Calculated properties

Formula; Space group; Theory; ε′(633 nm); Dielectric loss factor ε″ at 633 nm wavelength
TiGeSe; P4/nmm; r2SCAN meta-GGA; 16; 22
yttrium rhodium iridium boride YRhIr2B; P4/mmm, #123; r2SCAN meta-GGA; 8.7; 24
Y3ScSi2C; Immm, #71; r2SCAN meta-GGA; 8.0; 20
Sb2As; C2/m, #12; r2SCAN+rVV10; -30; 20
calcium platinum silver silicide Ca2Pt4AgSi3; P-4m2, #115; r2SCAN meta-GGA; -7.6; 13
nickel gold antimonide NiAuSb4; P2_1/c, #14; r2SCAN meta-GGA; -2.0; 40
Sc5Ni2Ga5 intermetallic; C2/m, #12; r2SCAN meta-GGA; 4.0; 19
calcium scandium palladium arsenide CaScPd2As2; P6_3/mmc, #194; r2SCAN meta-GGA; 8.4; 9.7